* Si0.5Ge0.5(100)-(2×1) with one H on each dimer atom, then O added at 6.5 per nm², recoil ejection of O from the surface, kick along the outward normal to the O atom, which has 2 O-Si bonds to the surface and lies 1.21 Å below the highest atom, 1.22 nm² cell at 0 K, one trajectory after a recoil of 12.02 eV: r2SCAN molecular dynamics upward displacement of the O atom at 4.59 fs 0.54 Å, upward displacement of the O atom at 9.86 fs 1.07 Å, upward displacement of the O atom at 15.27 fs 1.51 Å, upward displacement of the O atom at 23.46 fs 2.02 Å, upward displacement of the O atom at 34.49 fs 2.54 Å, upward displacement of the O atom at 50.24 fs 3.04 Å